Simulation summary

According to r²SCAN+rVV10, Sr3SnS4 [Pmm2] has a splitting of the top two valence bands of 2.14 eV.

At the DFT-r2SCAN level, ZnIn$_{2}$SnF$_{6}$ (zinc indium tin fluoride) [R-3] shows a splitting of the top two valence bands of 1.22 eV.

At the r²SCAN+rVV10 level, K$_{2}$TiBr$_{4}$F$_{2}$ [C2/m] shows a splitting of the top two valence bands of 0.27 eV.

According to r²SCAN+rVV10, ZnIn$_{2}$SeS$_{3}$ [P1] has a splitting of the top two valence bands of 0.05 eV.